Computed values

Crystal; Symmetry; Method; net magnetization [μB per atom]
Eu2RuH6; Fm-3m; r2SCAN meta-GGA; 1.56
NaMo2O4; P21/m; GGA-PBEsol; 0.00
Mn2FeGe; I4/mmm, tetragonal; r2SCAN meta-GGA; 0.00
Tl7O2F3; Cm, monoclinic; r2SCAN+rVV10; 0.00
Pt2ThSe4; I4_1/a, tetragonal; r2SCAN+rVV10; 0.00
V5B2As; I4/mcm, tetragonal; r2SCAN meta-GGA; 0.00
KOsO2F2; I4/mcm; r2SCAN+rVV10; 0.00
ScMgOsSn; F-43m, cubic; r2SCAN meta-GGA; 0.00